DFT results

Ba2ZnWS6 [Fm-3m] was studied in HSE06, where its theoretical smallest direct gap equals 0.541 eV.